crystal & symmetry & measured & functional & result \\
\hline
H3 Li7 O2 & I4/mmm & - & DFT-r2SCAN & density 1.18 g/cm3; energy relative to competing phases 109 meV atom⁻¹; crystal binding energy relative to isolated atoms 3.09 eV per atom \\
Au2 Cd1 Sm2 & P4/mbm & - & DFT-r2SCAN & volume 24.4 Å³/atom \\
SrBi2 & Cmcm & - & DFT-r2SCAN & volume 34.1 Å³/atom \\
Hg1 Li1 O4 P1 & P-421m & - & r²SCAN+rVV10 & density 5.95 g/cm3; energy relative to competing phases -4 meV atom⁻¹; crystal binding energy relative to isolated atoms 4.45 eV per atom \\
Bi1 Cs1 S2 & R-3m & - & DFT-r2SCAN & volume 30.7 Å³/atom \\
orthorhombic diantimony trioxide & Pccn & formation enthalpy -1403.2 kJ/mol for Sb4O6 (orthorhombic, 298 K) & r²SCAN+D4 & formation energy from the elements -1.44 eV per atom \\
Ac3 Fe4 La1 O12 & P42/nmc & - & DFT-HSE06 & total magnetic moment per atom 0.00 Bohr magnetons per atom \\
Bi8 Mg11 & P-3m1 & - & DFT-PBE & density 5.68 g/cm3; energy relative to competing phases 44 meV atom⁻¹; crystal binding energy relative to isolated atoms 2.10 eV per atom; D(EF) 0.39 per eV per atom \\
I1 Nb1 O2 & Pnma & - & DFT-PBE & total magnetic moment per atom 0.00 Bohr magnetons per atom \\
TlTaSe3 & Cmc21 & - & HSEsol & formation energy from the elements -0.69 eV per atom \\
2H-niobium disulphide & - & - & DFT-r2SCAN & maximum local magnetic moment 0.44 Bohr magnetons; Js 0.00 T; magnetic energy difference ΔE = E_other − EFM (lowest-energy other order) -6 meV per magnetic atom \\
Mg3 Ni1 O4 & I4/mmm & - & r²SCAN+U+rVV10 & maximum local magnetic moment 1.66 Bohr magnetons; Js 0.00 T; magnetic energy difference ΔE = E_other − EFM (lowest-energy other order) -95 meV per magnetic atom \\